Simulation summary

When CuAuS₄ [P2/c] (300 K) is calculated with r2SCAN meta-GGA, the frequency ω at which the normalized cumulative κ_L of 100 nm grains reaches 50% is 52 1/cm and the frequency ω at which the normalized cumulative κ_L of 100 nm grains reaches 90% is 89 1/cm.
We ran r2SCAN meta-GGA on FeCr2SeS3 [Cm] (at 600 K) and found that its frequency ω at which the normalized cumulative κ_L of 100 nm grains reaches 50% is 66 1/cm and its frequency ω at which the normalized cumulative κ_L of 100 nm grains reaches 90% is 168 1/cm.
We ran r2SCAN+rVV10 on ordered BaTe₀.₂S₀.₈ [C2/m] (600 K) and found that its frequency ω at which the normalized cumulative κ_L of 100 nm grains reaches 50% is 42 1/cm and its frequency ω at which the normalized cumulative κ_L of 100 nm grains reaches 90% is 93 1/cm.
When AgMgPt₂O₆ [Cmmm] (300 K) is calculated with r2SCAN meta-GGA, the frequency ω at which the normalized cumulative κ_L of 100 nm grains reaches 50% is 109 1/cm and the frequency ω at which the normalized cumulative κ_L of 100 nm grains reaches 90% is 253 1/cm.
We ran r2SCAN meta-GGA on PrAsO₄ [I4₁/a] (300 K) and found that its frequency ω at which the normalized cumulative κ_L of 100 nm grains reaches 50% is 89 1/cm and its frequency ω at which the normalized cumulative κ_L of 100 nm grains reaches 90% is 225 1/cm.
We ran r2SCAN meta-GGA on Ca₅TaN₅ [Pbcm] (300 K) and found that its frequency ω at which the normalized cumulative κ_L of 100 nm grains reaches 50% is 75 1/cm and its frequency ω at which the normalized cumulative κ_L of 100 nm grains reaches 90% is 215 1/cm.
We ran r2SCAN meta-GGA on Au₇P₁₀I [P3̄1m] (300 K) and found that its frequency ω at which the normalized cumulative κ_L of 100 nm grains reaches 50% is 89 1/cm and its frequency ω at which the normalized cumulative κ_L of 100 nm grains reaches 90% is 247 1/cm.
When AgGaSiSe₄ [I4̄] (600 K) is calculated with r2SCAN+rVV10, the frequency ω at which the normalized cumulative κ_L of 100 nm grains reaches 50% is 34 1/cm and the frequency ω at which the normalized cumulative κ_L of 100 nm grains reaches 90% is 106 1/cm.